First-principles data

LDA predicts that a V_Ag⁰ center (site 1 of 2) in rhombohedral Y4Ag3Ga (#166) (32 atoms per supercell, pure elements as reference) (remark: doubtful: it includes the strain energy of another functional's geometry) has a formation energy of 1.7 eV.

HSE06 predicts that a V_Sr⁰ center in tetragonal SrRuZnP (#129) (32 atoms per supercell, pure elements as reference) (remark: doubtful: it includes the strain energy of another functional's geometry) has a formation energy of 2.6 eV.

GGA-PBEsol gives a V_Hg⁰ center in orthorhombic BaHg2 (#74) (Ba-rich environment, 24 atoms per supercell) a formation energy of 0.3 eV.

r²SCAN predicts that a Mo_i⁰ center in orthorhombic MoPt2Si3 (#26) (24 atoms per supercell, pure elements as reference) has a formation energy of 4.4 eV.

HSE06 gives an O_i⁰ center in monoclinic Sr2HfPtO6 (#12) (30 atoms per supercell, pure elements as reference) a formation energy of 1.7 eV.

r²SCAN gives a V_Ca⁰ center in orthorhombic CaMgIn (#62) (24 atoms per supercell, pure elements as reference) a formation energy of 2.4 eV.

vdW-DF2 gives a Nb_i⁰ center in monoclinic Ti4NbAl5 (#8) (30 atoms per supercell, pure elements as reference) (remark: doubtful: it includes the strain energy of another functional's geometry) a formation energy of 3.1 eV.

HSE06+D3(BJ) gives a V_Na⁰ center in orthorhombic NaH3O2 (#61) (48 atoms per supercell, pure elements as reference) (remark: doubtful: it includes the strain energy of another functional's geometry) a formation energy of 5.6 eV.

r²SCAN predicts that a neutral N interstitial in LaY4Se5 (R-3m) (30-atom cell, from the pure elements) has a formation energy of -1.5 eV.

GGA-PBEsol predicts that a Nb_W⁰ center in tetragonal NbW (#129) (W-rich environment, 32 atoms per supercell) has a formation energy of 0.2 eV.

r²SCAN predicts that an O_i⁰ center in hexagonal FrYO2 (#194) (32 atoms per supercell, pure elements as reference) has a formation energy of 2.2 eV.

PBEsol+D3(BJ) gives a V_P⁰ center (next to 3 Al and 1 Ga) in trigonal InGa2Al3P6 (#156) (48 atoms per supercell, pure elements as reference) (remark: doubtful: it includes the strain energy of another functional's geometry) a formation energy of 4.1 eV.